{"formula": "hexagonal Laves phase Fe2Nb", "case": "+2.25% shear strain between [0001] and [1-100]", "xc": "DFT (r2SCAN)", "net magnetic moment [μB per atom]": 1.42}
{"formula": "tetragonal MgCaNH", "sg": "I-4m2, no. 119", "case": "on the lattice of CaMgNF", "xc": "PBE+rVV10L", "hole mass (harmonic mean over directions) [m_e]": 1.064}